crystal, system, method, remark, result
amorphous In2O3, "O atom (bonded to 3 In; 3.15 Å from the defect) at an O vacancy with one H 2.5 Å away (charge -1; as H on metal; the missing O was bonded to 3 In; the metals nearest to the vacant site are In at 1.7 Å, In at 2.0 Å, In at 2.5 Å, In at 3.3 Å and In at 4.0 Å)", DFT (r2SCAN), "not checked against measurements; a learned potential made the glass; it may ionize in a larger cell; metals trap two of the electrons, and in HSE06 such forms are almost never as stable as charge +1; without the cell's charged background, about 0.2 eV higher per unit of positive charge; with the core hole its sign may differ", initial-state O 1s binding-energy shift (relative to its element's mean in the defect-free film) -0.01 eV; initial-state O 1s binding-energy shift (relative to the same atom without the defect) 0.09 eV
InP (F-43m) with Cl replacing 3.12% of the P atoms (6.1×10²⁰ cm⁻³), "periodic array of neutral dopants, at the undoped r2SCAN+rVV10 lattice, site symmetry m, no spin-orbit coupling", TASK on r²SCAN geometries, not checked against measurements; the host is distorted throughout the cell, shift on doping of the lowest level into which the valence band edge splits -0.256 eV; spectral weight of the lowest level into which the valence band edge splits 12 %; shift on doping of the second-lowest level into which the valence band edge splits -0.090 eV; spectral weight of the second-lowest level into which the valence band edge splits 60 %; shift on doping of the third-lowest level into which the valence band edge splits 0.197 eV; spectral weight of the third-lowest level into which the valence band edge splits 19 %
reduced-density amorphous InGaZnO4 (ρ = 5.53 g cm⁻³), "O atom (bonded to 1 In, 1 Ga and 2 Zn; 2.10 Å from the defect) at an O vacancy with one H 4.3 Å away (charge +1; as H on metal; the missing O was bonded to 3 Ga and 1 Zn; the metals nearest to the vacant site are Ga at 2.1 Å, Zn at 2.2 Å, Ga at 2.4 Å, Ga at 2.5 Å and Ga at 3.1 Å)", LAK on r²SCAN geometries, such values missed their lab check; a learned potential made the glass; the structure isn't a minimum in HSE06, quadrupole coupling C_Q of ¹⁷O -1.74 MHz
"NH2- and H-passivated Si(100)-2×1 (one of each per dimer, NH2 lining one side of the row and H the other)", "F atom (bonded to Si; 0.1 Å above the adsorbate-free surface's top heavy atom; one of 3 alike) of intact adsorbed SiF4, coverage 0.85 per nm²", HSE06 ΔSCF on r²SCAN+rVV10 geometries, "its lab check passed, but had no case like this", "core-level F 1s binding energy (from the vacuum level of the adsorbate-free surface, calibrated to one measured line) 690.69 eV"